First-principles data

We ran DFT (PBEsol) on Al1 Co3 Zr2 (No. 194) (remark: without LO-TO splitting) and found that its highest optical phonon frequency at Γ is 398 cm⁻¹.

When Li1 Po2 Y1 (No. 166) is calculated with DFT (PBEsol) (remark: without LO-TO splitting), the highest optical phonon frequency at Γ is 213 cm⁻¹.

We ran SevenNet-l3i5 (machine-learned potential) on In2AsBi (I-42d) (remark: without LO-TO splitting) and found that its highest optical phonon frequency at Γ is 193 cm⁻¹.

When Nb4Ru5Co (C2/m) is calculated with DFT (PBEsol) (remark: without LO-TO splitting), the highest optical phonon frequency at Γ is 260 cm⁻¹.